- SnSiO4 (space group P-6m2): r2SCAN theoretical band gap E_g 3.3 eV
- rhombohedral HfZrWMo3 (space group R3m, no. 160), +1.5% biaxial strain in the (0001) plane: PBEsol theoretical band gap E_g 0.0 eV
- orthorhombic Ta3NbO10 (space group Amm2, no. 38), +1% uniaxial strain along [100]: HSE06 theoretical band gap E_g 4.1 eV
- trigonal Cu2GaScO4 (space group P-3m1, no. 164), on the lattice of Cu2GaAlO4: WC theoretical band gap E_g 1.5 eV
- tetragonal CdGeS2 (space group I4/mcm, no. 140): PBE theoretical band gap E_g 0.0 eV
- trigonal silicon dicarbide (space group P-3m1, no. 164): PBEsol0 theoretical band gap E_g 1.5 eV
- ZrSe3, sheet, -0.8% biaxial strain in its plane: r2SCAN theoretical band gap E_g 0.3 eV
- SnSiC2 (space group P3m1), P3m1 order with 12% unlike pairs: HSE06@PBE theoretical band gap E_g 1.8 eV
- hexagonal In2BN3 (space group P63mc, no. 186): HSE06@PBE theoretical band gap E_g 1.3 eV
- h-BN (space group P63/mmc), -1% uniaxial strain along [1-100]: GFN1-xTB (tight binding) theoretical band gap E_g 3.4 eV; vs measured: unstrained BN (hexagonal, P63/mmc): band gap 6.4 eV (approximate)
- orthorhombic Zr2Ti2CrN5 (space group Immm, no. 71): rSCAN theoretical band gap E_g 0.0 eV
- RhCo2 (space group C2/m), -1% uniaxial strain along [010]: PBEsol theoretical band gap E_g 0.0 eV